Computed values

[r²SCAN+rVV10] Ta2W (P4/mmm): density of states within about 0.2 eV of the Fermi level = 0.881 states/eV per atom
[r²SCAN] ordered Cd0.5Hg0.5Se0.5Te0.5(11-20) surface (No. 156), 6.8 Å thick (remark: doubtful: it includes the strain energy of another functional's geometry): surface energy = 0.20 J/m2
[GGA-PBEsol] MgSiO3(1 0 0) surface (No. 12), 10.3 Å thick: mean distance to the nearest neighbour = 1.774 Å, distance between the film's outermost nuclei = 9.232 Å, shortest distance between two atoms = 1.625 Å
[DFT-LDA] Ga2AlSb3(11-20) surface (No. 156), 6.5 Å thick: work function = 4.87 eV
[WC] ordered Ga0.5Al0.5P (No. 156), v_Al^×, 36-atom supercell, referenced to the pure elements (remark: doubtful: it includes the strain energy of another functional's geometry): formation energy = 4.86 eV
[GGA-PBEsol] MgSc2S4 (No. 141), Pb_Sc, site fraction 1/8: substitution energy = 4.77 eV
[GGA-PBEsol] TiCo3, (111)-cut slab, thickness ≈ 8 Å, Rh substituted for the outermost Co: calculated band gap = 0.00 eV
[GGA-PBEsol] AlPS4 (I-4), (100) surface, 8.3 Å film: electron affinity = 4.50 eV
[r²SCAN+D3(BJ)] berndtite (SnS2) (No. 164), 2D sheet, 2-layer: cleavage energy = 0.29 J/m2
[GGA-PBEsol] Ga3Te2S, sheet: calculated band gap = 1.63 eV
[GGA-PBE] fct FePt(1 0 1) surface, 6.5 Å thick: net magnetic moment = 1.68 μB/atom
[HSE03] ordered Sc0.5In0.5N (No. 123): calculated smallest direct gap = 1.604 eV
[PW91] Ba2ZrNbO6 (No. 225), Sb_Nb, site fraction 1/4: density of states within about 0.4 eV of the Fermi level = 0.137 states/eV per atom
[GGA-PBE] Hf4CN3 (No. 221), O_N, site fraction 1/12: density of states within about 0.4 eV of the Fermi level = 0.275 states/eV per atom
[GGA-PBE] ordered Na0.5K0.5Cl (No. 123), Te_Cl (next to 2 K and 4 Na), site fraction 1/16: net spin moment of the cell = 0.998 μB, largest spin moment on one atom = 0.443 μB
[rev-vdW-DF2] NbPtSSe3 (No. 156), S_i^×, 24-atom host supercell: density of states within about 0.4 eV of the Fermi level = 0.344 states/eV per atom